Simulation summary

Formula; Symmetry; System; Method; Remark; Result
Cu(111) (clean surface); -; "reaction Ru(EtCp)2 → C14H17Ru* + H* (by C-H scission; Ru(EtCp)2 = bis(ethylcyclopentadienyl)ruthenium) at a full inhibitor layer of iodoethane (bound by EtI → C2H5* + I*; 2.7 per nm²), less one molecule per cell,, 1.48 nm² cell"; optB88-vdW//r2SCAN+rVV10; "not checked against measurements; an unconfirmed saddle"; "transition-state energy (relative to the separated reactants) 0.01 eV; activation barrier (from the adsorbed state) 1.25 eV; shift of the transition-state energy by the inhibitor (inhibited less uninhibited surface, each at its best site) -0.16 eV"
native copper oxide modeled as Cu2O(100) with 5.6 bridging OH nm⁻²; -; "reaction O-H* + Ru(tmm)(CO)3 → O-Ru(CO)3(tmm·H)* (Ru(tmm)(CO)3 = tricarbonyl(trimethylenemethane)ruthenium) at a full inhibitor layer of butylphosphonic acid (bound by BuPO3H2 + OH* → PC4H10O3* + H2O; 5.6 per nm²), less one molecule per cell,, 1.43 nm² cell, gas at 10 Pa"; transition-state theory on rev-vdW-DF2//r2SCAN+rVV10; "not checked against measurements; from a constrained structure, not a true saddle; the final products' energy is unknown; the reference layer relaxed to a lower form; with estimated vibrations"; "log10 of the net rate per site in s⁻¹, ignoring competing reactions (150 °C) -59.9; log10 of the net rate per site in s⁻¹, ignoring competing reactions (250 °C) -48.6; log10 of the net rate per site in s⁻¹, ignoring competing reactions (350 °C) -40.9"
CH3CH2CH2(ads) → CH3CH2CH(ads) + H(ads) on the Rh(211) surface; -; -; harmonic transition-state theory on rev-vdW-DF2; this method missed its lab check on barriers; "log10 of the forward rate constant in s⁻¹ (200 °C) 10.6; log10 of the forward rate constant in s⁻¹ (300 °C) 11.0; log10 of the forward rate constant in s⁻¹ (400 °C) 11.3; log10 of the backward rate constant in s⁻¹ (300 °C, per site at unit coverages) 8.2"
wurtzite AlN doped with Si (6.25% of cation sites), charge-compensated by cation vacancies (2.08% of cation sites); -; (0001) film at 0% biaxial strain, one quasi-random Al44Si3N48 cell, single domain; r2SCAN+rVV10; not checked against measurements; "piezoelectric constant e33 1.51 C/m²; piezoelectric constant e31 -0.58 C/m²; piezoelectric constant e15 -0.32 C/m²; piezoelectric constant e31,f of a clamped film -1.00 C/m²"
LuTe3; Cmcm; r2SCAN structure, axes a < c < b; r2SCAN; without dispersion, so weakly bound layers or chains may lie too far apart; mean Fermi velocity 15.4 ×10⁵ m/s
Ga(NMe2)3 adsorbed on α-cristobalite SiO2(101) with 4.9 single silanols per nm²; -; coverage 0.61 per nm², reacted: GaC6H19N3 (with H from the surface, on O); HSE06-D3//r2SCAN+rVV10; "the same calculation in r2SCAN+rVV10 missed its lab check; counts from the monomer, though the vapour can be largely dimers; other products may be lower"; reactive adsorption energy from the gas (negative if exothermic) -2.60 eV
adsorbed CH3CN on Al/Co-terminated CoAl(110); -; -; detailed balance with unit sticking on r2SCAN+rVV10//rev-vdW-DF2; "the same calculation in rev-vdW-DF2 missed its lab check on binding energies; the slab's lower magnetic state isn't used"; "log10 of the desorption rate constant in s⁻¹ (200 °C) -9.0; log10 of the desorption rate constant in s⁻¹ (300 °C) -4.4; log10 of the desorption rate constant in s⁻¹ (400 °C) -1.3"
bond scission in Mo(HI)N* to give MoN* and HI* on a β-Mo2N(001) slab terminated by Mo and N atoms; -; -; rev-vdW-DF2; this method missed its lab check; activation barrier from the adsorbed reactant 0.36 eV
B-tantalum(V) oxide; -; point defect Ag_Ta; HSE06; -; emission width at 300 K (electron capture at charge -2) 0.68 eV
SiCl4 on Si0.5Ge0.5(100)-(2×1):Cl, one Cl on every dimer atom; -; coverage 0.82 per nm², intact; ωB97M-V//r2SCAN+rVV10; "not checked against measurements; one random arrangement of the alloy"; adsorption energy (negative if bound) -0.32 eV
the (31-42) twin boundary in hcp Hf; -; -; r2SCAN; not checked against measurements; work of cleaving the perfect crystal on the boundary's planes 4.12 J/m²
free-standing rutile (P42/mnm) TiO2(110) slab with 4 cation layers; -; 2×1 cell, with 2 × (O added as a peroxide) on each face per 38 Å² cell; HSE06 on r2SCAN+rVV10 geometries; "not checked against measurements; these methods wrongly put other TiO2 phases below rutile"; energy relative to the bulk rutile (P42/mnm) phase and free O2 at 0 K 446.7 meV per cation